Compound	Case	Functional	Remark	⁶⁷Zn quadrupolar coupling constant C_Q [MHz]
InGaZnO₄ in the amorphous state	Zn atom (bonded to 4 O; 3.98 Å from the defect) at an O vacancy holding one H (charge +1; as H on metal; the missing O was bonded to 1 In, 1 Ga and 1 Zn; nearest metals Zn at 2.0 Å, Ga at 2.0 Å, In at 2.5 Å, Ga at 2.7 Å and Ga at 3.1 Å)	LAK on r2SCAN geometries	such values missed their lab check; a learned potential made the glass	20.4